{"formula": "short-circuited metal-insulator-metal stack of hexagonal wurtzite AlN(0001) with SrO-terminated SrVO3(001) on both sides", "case": "8 cation planes thick, cubic perovskite SrVO3 strained to fit the film, single domain, at the interface that the polarization points away from", "xc": "r2SCAN+rVV10", "remark": "not checked against measurements; an electrode reconstructed; an interface reacted", "2D density of N(film)···Sr(electrode) close contacts [per nm²]": 20.0, "smallest interatomic separation between film-side N and electrode-side Sr [Å]": 2.60, "interatomic distance averaged over N(film)···Sr(electrode) contacts [Å]": 2.79, "2D density of Al(film)···Sr(electrode) close contacts [per nm²]": 17.3, "smallest interatomic separation between film-side Al and electrode-side Sr [Å]": 2.96, "interatomic distance averaged over Al(film)···Sr(electrode) contacts [Å]": 3.30}